First-principles data

Compound, System, Method, Remark, ⁹⁹Tc Fermi-contact hyperfine constant [MHz], ⁹⁹Tc dipolar hyperfine constant b (A∥ = a + 2b) [MHz]
tetragonal rutile O2Sn, "Tc_{Sn} defect, charge +1, spin 1, about C2h symmetry, nucleus: Tc with 6 O at 1.94 to 1.99 Å, part of the defect and with the most spin", HSE, "transition-metal guests' couplings missed their lab check; the orbital term is left out, and may be large", -305, 60.4